{"compound": "TiB₂ (titanium diboride)", "space_group": "P6/mmm", "system": "Sn interstitial migration", "method": "PBEsol on r²SCAN geometries", "remark": "not checked against measurements; may not be converged with the cell's size; a lower path may be missing", "solution energy at the highest saddle point, relative to bulk Sn [eV]": 17.26}
{"compound": "MoSi₂ (moly disilicide)", "space_group": "I4/mmm", "system": "Pd interstitial migration", "method": "PBEsol on r²SCAN geometries", "remark": "not checked against measurements; may not be converged with the cell's size", "solution energy at the highest saddle point, relative to bulk Pd [eV]": 7.06}
{"compound": "TaN (tantalum(III) nitride)", "space_group": "P6̄2m", "system": "Os interstitial migration", "method": "RPBE on r²SCAN geometries", "remark": "not checked against measurements; may not be converged with the cell's size", "solution energy at the highest saddle point, relative to bulk Os [eV]": 10.94}
{"compound": "HfB₂ (hafnium diboride)", "space_group": "P6/mmm", "system": "Mo interstitial migration", "method": "optB86b-vdW on r²SCAN geometries", "remark": "not checked against measurements; may not be converged with the cell's size; a lower path may be missing", "solution energy at the highest saddle point, relative to bulk Mo [eV]": 14.78}